Calculated properties

When [Mn(C10H12N2O8)(H2O)]²⁻ in aqueous solution (pentagonal bipyramidal, sextet, ligand bound by 2 amine N and 4 carboxyl O; ligand, in any protonation state: ethylenediaminetetraacetate) is calculated with ωB97M-V/SMD//B3LYP-D4 with no outer waters, the HOMO energy is -8.108 eV, the LUMO energy (may be a diffuse state) is 0.845 eV, the continuum solvation energy is -762.3 kJ/mol and the dipole moment (about the center of mass) is 10.89 D.